Calculated properties

[RPA@PBEsol//r2SCAN+rVV10] MoOCl₄ precursor or reactant on a dried a-SiO₂ film surface with strained, exposed Si and 1.4 free OH/nm², molecular adsorption, coverage 0.69 nm⁻² (remark: not checked against measurements; one small patch, and a learned potential made the glass; the surface is metastable, as it has a lower form; at best metastable, as a reacted form is lower in r2SCAN+rVV10): binding energy to the surface (negative if bound) = -0.68 eV